| Crystal | Case | Method | Result |
|---|---|---|---|
| protolytic elimination of CH4 from Sn(CH3)4 + CH3SH to form Sn(CH3S)(CH3)3 in the gas phase | - | ωB97X-D3(BJ) | d(Sn-C) for the reacting bond of reactant 1 2.14 Å; Mayer bond order of the first reactant's reacting tin–carbon bond 1.02; Hirshfeld atomic charge on tin in reactant 1 0.52 e; R_H–S (reacting bond in reactant 2) 1.34 Å; H–S Mayer bond order in the second reactant (reacting bond) 0.98 |
| saddle point for the gas-phase Sn(CH3)4 + HI → Sn(CH3)3I + CH4 protonolysis reaction | on the singlet potential energy surface | ωB97X-D3(BJ) | distance between the Sn and C atoms of the bond being broken 2.29 Å; breaking-bond Sn-C MBO 0.68; distance between the H and I atoms of the bond being broken 1.92 Å; breaking-bond H-I MBO 0.56; bond-forming Sn···I distance 3.47 Å; Mayer bond index for the forming Sn-I bond 0.18 |
| ligand-exchange pathway from Sn(CH3)Cl + Al(CH3)3 to Sn(CH3)2 + Al(CH3)2Cl in the gas phase | - | ωB97X-D3(BJ) | length of the newly formed Sn–C bond in the first product 2.17 Å; Sn–C Mayer bond order in the first product (new bond) 1.02; Hirshfeld charge q(Sn) in the first product 0.34 e; r(Al–Cl) for the bond formed in the second product 2.11 Å; Mayer bond order of the second product's new aluminum–chlorine bond 1.14; Hirshfeld (stockholder) charge on the second product's Al atom 0.58 e |
| ligand-exchange pathway from SnH(CH3)3 + BH3 to SnH2(CH3)2 + BH2CH3 in the gas phase | - | ωB97X-D3(BJ) | d(Sn-C) for the reacting bond of reactant 1 2.13 Å; Mayer bond order of the first reactant's reacting tin–carbon bond 1.03; Hirshfeld atomic charge on tin in reactant 1 0.47 e; R_B–H (reacting bond in reactant 2) 1.20 Å; B–H Mayer bond order in the second reactant (reacting bond) 0.98; Hirshfeld (stockholder) charge of boron in the second reactant 0.18 e |